compound, symmetry, case, functional, remark, result
Mg4RhPd2Ag, "R-3m, #166", -, vdW-DF-C09, -, density of states within about 0.2 eV of the Fermi level 0.407 states/eV per atom
HfCoGa2, "Cmcm, #63", "(100) biaxial strain, ε = +1%", HSE06, -, density of states within about 0.2 eV of the Fermi level 0.322 states/eV per atom
IrNiSi4, "R-3m, #166", uniaxial strain ∥ [0001]: +0.8%, LAK, -, density of states within about 0.2 eV of the Fermi level 0.180 states/eV per atom
MoN, "Pnma, #62", -, r²SCAN, -, density of states within about 0.2 eV of the Fermi level 0.364 states/eV per atom
Zr3W2, "I4/mmm, #139", -, r2SCAN+SOC, -, density of states within about 0.2 eV of the Fermi level 1.394 states/eV per atom
Ti3Ru2Cu, "P4/mmm, #123", uniaxial strain ∥ [001]: +2.4%, vdW-DF, -, density of states within about 0.2 eV of the Fermi level 0.715 states/eV per atom
In5Sn2, "C2/m, #12", uniaxial strain ∥ [100]: +1%, SG4, doubtful, density of states within about 0.2 eV of the Fermi level 0.462 states/eV per atom
cubic BaVO3, -, -, revTPSS, -, density of states within about 0.2 eV of the Fermi level 0.372 states/eV per atom; spin polarisation near the Fermi level 53.59 %; largest spin moment on one atom 0.868 μB